Relaxed structures from a DFT study of Al(C2H5)2I adsorbed on Al/Cu-terminated θ-CuAl2(101)

They can include metastable forms and reference structures, such as a clean host or a free molecule. Learned potentials proposed many of the starting structures, and made any amorphous part.

A slab (Al49C4Cu24H10I), relaxed in rev-vdW-DF2 with the first 30 atoms held:
88
Lattice="12.0884 0 0 -3.0221 11.6434 0 0 0 25" pbc="T T F"
Al 3.979 2.763 6
Al 10.023 2.763 6
Al 0.957 6.644 6
Al 7.001 6.644 6
Al -2.065 10.525 6
Al 3.979 10.525 6
Cu 0 1.254 6.348
Cu 6.044 1.254 6.348
Cu 3.022 5.135 6.348
Cu 9.066 5.135 6.348
Cu 0 9.016 6.348
Cu 6.044 9.016 6.348
Al 0.957 3.626 6.696
Al 7.001 3.626 6.696
Al 3.979 7.507 6.696
Al 10.023 7.507 6.696
Al 0.957 11.388 6.696
Al 7.001 11.388 6.696
Al 2.065 1.235 7.896
Al 8.11 1.235 7.896
Al -0.957 5.116 7.896
Al 5.088 5.116 7.896
Al 2.065 8.997 7.896
Al 8.11 8.997 7.896
Cu 3.022 3.607 8.244
Cu 9.066 3.607 8.244
Cu 0 7.488 8.244
Cu 6.044 7.488 8.244
Cu 3.022 11.369 8.244
Cu 9.066 11.369 8.244
Al 5.083 2.084 8.598
Al 11.118 2.082 8.586
Al 2.055 5.949 8.604
Al 8.074 5.956 8.577
Al -0.982 9.844 8.594
Al 5.083 9.863 8.596
Al 3.959 7.5 9.675
Al 7.028 11.343 9.749
Al 0.969 3.554 9.766
Al 7.03 3.559 9.777
Al 10.01 7.457 9.757
Al 0.965 11.333 9.755
Cu 9.059 2.027 10.147
Cu -0.006 5.923 10.132
Cu 2.996 9.821 10.136
Cu 9.04 9.788 10.145
Cu 3.012 2.041 10.15
Cu 6.01 5.927 10.178
Al 0.953 0.487 10.514
Al 7.028 0.482 10.487
Al 10.064 4.345 10.508
Al 4.003 4.366 10.537
Al 0.941 8.278 10.495
Al 6.971 8.257 10.488
Al 8.13 5.896 11.522
Al 5.056 1.959 11.643
Al 11.083 1.991 11.66
Al 2.023 5.903 11.674
Al -1.033 9.745 11.673
Al 4.995 9.732 11.698
Cu 3.024 0.419 12.034
Cu 9.107 0.383 12.032
Cu 0.034 4.316 12.039
Cu 2.969 8.23 12.012
Cu 6.133 4.271 12.053
Cu 9.039 8.186 12.104
Al 4.689 6.587 12.205
Al 1.653 2.506 12.346
Al -1.286 6.462 12.304
Al 7.677 10.217 12.317
Al 7.716 2.415 12.372
Al 1.644 10.298 12.36
Al 8.037 8.049 14.405
I 5.937 5.799 14.479
H 5.899 9.54 14.826
H 9.572 6.097 15.067
H 7.852 11.181 15.071
C 6.803 9.271 15.399
C 9.356 7.074 15.538
H -1.784 7.642 15.48
C 7.518 10.534 15.903
H 6.448 8.675 16.26
H 8.414 10.29 16.498
H 6.864 11.154 16.537
C 8.929 6.889 17
H 8.003 6.298 17.082
H 8.74 7.854 17.494
H 9.699 6.367 17.591

A slab (Al49C4Cu24H10I), relaxed in rev-vdW-DF2 with the first 30 atoms held:
88
Lattice="12.0884 0 0 -3.0221 11.6434 0 0 0 25" pbc="T T F"
Al 3.979 2.763 6
Al 10.023 2.763 6
Al 0.957 6.644 6
Al 7.001 6.644 6
Al -2.065 10.525 6
Al 3.979 10.525 6
Cu 0 1.254 6.348
Cu 6.044 1.254 6.348
Cu 3.022 5.135 6.348
Cu 9.066 5.135 6.348
Cu 0 9.016 6.348
Cu 6.044 9.016 6.348
Al 0.957 3.626 6.696
Al 7.001 3.626 6.696
Al 3.979 7.507 6.696
Al 10.023 7.507 6.696
Al 0.957 11.388 6.696
Al 7.001 11.388 6.696
Al 2.065 1.235 7.896
Al 8.11 1.235 7.896
Al -0.957 5.116 7.896
Al 5.088 5.116 7.896
Al 2.065 8.997 7.896
Al 8.11 8.997 7.896
Cu 3.022 3.607 8.244
Cu 9.066 3.607 8.244
Cu 0 7.488 8.244
Cu 6.044 7.488 8.244
Cu 3.022 11.369 8.244
Cu 9.066 11.369 8.244
Al 5.064 2.068 8.587
Al 11.089 2.072 8.589
Al 2.049 5.968 8.595
Al 8.103 5.986 8.571
Al -0.974 9.838 8.592
Al 5.081 9.848 8.592
Al 0.957 3.557 9.748
Al 6.977 3.621 9.673
Al 10.044 7.448 9.762
Al 3.999 7.451 9.761
Al 0.969 11.314 9.765
Al 7.018 11.326 9.777
Cu 2.995 2.034 10.139
Cu -0.012 5.916 10.144
Cu 6.025 5.938 10.133
Cu 3.011 9.792 10.15
Cu 9.055 9.796 10.146
Cu 9.034 2.044 10.188
Al 0.983 0.463 10.507
Al 7.031 0.461 10.505
Al 3.978 4.379 10.484
Al 10.03 4.364 10.514
Al 0.97 8.246 10.507
Al 7.022 8.25 10.495
Al 5.03 1.99 11.594
Al 11.128 1.995 11.583
Al 8.07 5.872 11.609
Al 5.058 9.724 11.638
Al 2.008 5.868 11.661
Al -1 9.745 11.659
Cu 3.054 0.417 12.037
Cu 0.03 4.295 12.03
Cu 6.038 4.349 12.004
Cu 3.051 8.174 12.043
Cu 9.104 8.161 12.035
Cu 9.119 0.385 12.079
Al 7.67 2.617 12.187
Al 1.667 2.502 12.347
Al -1.361 6.366 12.351
Al 4.652 6.351 12.364
Al 7.728 10.214 12.365
Al 1.658 10.254 12.354
Al 6.257 4.262 14.412
H 6.956 7.359 14.401
I 8.346 1.618 14.557
H 3.117 4.408 14.593
H 4.594 2.329 14.824
H 8.524 5.407 14.892
C 4.83 3.263 15.364
C 7.524 5.462 15.359
C 7.05 6.924 15.412
C 3.552 4.096 15.559
H 6.066 7.024 15.898
H 7.753 7.569 15.966
H 2.768 3.535 16.094
H 3.741 5.017 16.134
H 5.235 2.954 16.345
H 7.646 5.066 16.384

A slab (Al49C4Cu24H10I), relaxed in rev-vdW-DF2 with the first 30 atoms held:
88
Lattice="12.0884 0 0 -3.0221 11.6434 0 0 0 25" pbc="T T F"
Al 3.979 2.763 6
Al 10.023 2.763 6
Al 0.957 6.644 6
Al 7.001 6.644 6
Al -2.065 10.525 6
Al 3.979 10.525 6
Cu 0 1.254 6.348
Cu 6.044 1.254 6.348
Cu 3.022 5.135 6.348
Cu 9.066 5.135 6.348
Cu 0 9.016 6.348
Cu 6.044 9.016 6.348
Al 0.957 3.626 6.696
Al 7.001 3.626 6.696
Al 3.979 7.507 6.696
Al 10.023 7.507 6.696
Al 0.957 11.388 6.696
Al 7.001 11.388 6.696
Al 2.065 1.235 7.896
Al 8.11 1.235 7.896
Al -0.957 5.116 7.896
Al 5.088 5.116 7.896
Al 2.065 8.997 7.896
Al 8.11 8.997 7.896
Cu 3.022 3.607 8.244
Cu 9.066 3.607 8.244
Cu 0 7.488 8.244
Cu 6.044 7.488 8.244
Cu 3.022 11.369 8.244
Cu 9.066 11.369 8.244
Al 5.075 2.083 8.587
Al 11.127 2.084 8.598
Al 8.099 5.949 8.603
Al 2.03 5.957 8.576
Al 5.063 9.845 8.594
Al -0.963 9.862 8.596
Al 10.002 7.499 9.677
Al 0.983 11.342 9.746
Al 0.986 3.56 9.775
Al 7.013 3.555 9.767
Al 3.966 7.458 9.756
Al 7.01 11.333 9.756
Cu 3.016 2.026 10.146
Cu 6.039 5.923 10.132
Cu 2.996 9.789 10.143
Cu 9.04 9.82 10.138
Cu 9.057 2.042 10.15
Cu -0.034 5.928 10.177
Al 0.984 0.481 10.488
Al 6.999 0.487 10.513
Al 4.021 4.343 10.507
Al 10.047 4.368 10.538
Al 0.928 8.257 10.49
Al 6.987 8.277 10.497
Al 2.086 5.895 11.521
Al 11.1 1.959 11.643
Al 5.041 1.989 11.661
Al 8.069 5.903 11.676
Al -1.047 9.733 11.699
Al 5.01 9.744 11.672
Cu 3.064 0.384 12.033
Cu 9.069 0.418 12.034
Cu 6.078 4.316 12.04
Cu 9.016 8.229 12.016
Cu 0.088 4.271 12.051
Cu 2.991 8.187 12.102
Al -1.348 6.59 12.209
Al 7.699 2.508 12.345
Al 4.751 6.456 12.301
Al 1.643 10.226 12.313
Al 1.673 2.416 12.369
Al 7.686 10.295 12.363
Al 1.992 8.065 14.413
I -0.074 5.797 14.478
H -0.225 9.385 14.796
H 5.108 8.252 14.964
H 3.627 6.178 15.109
C 0.73 9.312 15.348
H 1.165 10.329 15.301
C 3.317 7.132 15.571
C 4.543 8.003 15.879
H 4.261 8.96 16.349
H 2.797 6.865 16.51
H 5.247 7.502 16.564
C 0.474 8.925 16.813
H 0.004 7.933 16.897
H -0.196 9.644 17.312
H 1.408 8.892 17.395

A slab (Al49C4Cu24H10I), relaxed in rev-vdW-DF2 with the first 30 atoms held:
88
Lattice="12.0884 0 0 -3.0221 11.6434 0 0 0 25" pbc="T T F"
Al 3.979 2.763 6
Al 10.023 2.763 6
Al 0.957 6.644 6
Al 7.001 6.644 6
Al -2.065 10.525 6
Al 3.979 10.525 6
Cu 0 1.254 6.348
Cu 6.044 1.254 6.348
Cu 3.022 5.135 6.348
Cu 9.066 5.135 6.348
Cu 0 9.016 6.348
Cu 6.044 9.016 6.348
Al 0.957 3.626 6.696
Al 7.001 3.626 6.696
Al 3.979 7.507 6.696
Al 10.023 7.507 6.696
Al 0.957 11.388 6.696
Al 7.001 11.388 6.696
Al 2.065 1.235 7.896
Al 8.11 1.235 7.896
Al -0.957 5.116 7.896
Al 5.088 5.116 7.896
Al 2.065 8.997 7.896
Al 8.11 8.997 7.896
Cu 3.022 3.607 8.244
Cu 9.066 3.607 8.244
Cu 0 7.488 8.244
Cu 6.044 7.488 8.244
Cu 3.022 11.369 8.244
Cu 9.066 11.369 8.244
Al 5.093 2.081 8.628
Al 11.118 2.085 8.591
Al 2.049 5.962 8.589
Al 8.092 5.965 8.585
Al -0.972 9.849 8.584
Al 5.065 9.841 8.578
Al 6.999 11.336 9.742
Al 0.971 3.568 9.754
Al 7.037 3.585 9.776
Al 3.986 7.444 9.761
Al 10.037 7.444 9.753
Al 0.967 11.324 9.755
Cu -0.014 5.921 10.148
Cu 6.018 5.923 10.136
Cu 2.999 9.8 10.143
Cu 9.06 9.807 10.145
Cu 3.017 2.041 10.151
Cu 9.053 2.05 10.158
Al 0.967 0.498 10.511
Al 7.012 0.489 10.516
Al 3.974 4.377 10.495
Al 10.032 4.374 10.515
Al 0.968 8.247 10.509
Al 7.012 8.237 10.49
Al 11.097 2.004 11.644
Al 8.061 5.886 11.618
Al 5.038 9.747 11.595
Al -0.989 9.754 11.643
Al 5.065 1.995 11.677
Al 2.016 5.873 11.663
Cu 3.051 0.426 12.033
Cu 9.112 0.431 12.035
Cu 0.019 4.304 12.037
Cu 6.052 4.297 11.997
Cu 3.045 8.182 12.036
Cu 9.09 8.182 12.022
Al 1.685 2.535 12.339
Al 4.673 6.375 12.348
Al 7.683 10.248 12.273
Al 1.667 10.277 12.349
Al 7.753 2.529 12.398
Al -1.368 6.389 12.352
H -2.544 11.394 14.085
Al 9.446 0.707 14.506
H 5.774 9.263 14.58
H -0.43 1.972 14.912
I 8.426 3.322 14.922
H 4.123 11.228 14.874
C -2.826 11.545 15.144
C 11.249 1.02 15.294
C 5.088 11.184 15.409
H 8.894 10.576 15.518
C 5.554 9.73 15.558
H 1.136 0.122 15.679
H 4.792 9.093 16.04
H 6.473 9.653 16.161
H 11.04 1.2 16.367
H 4.904 11.627 16.405
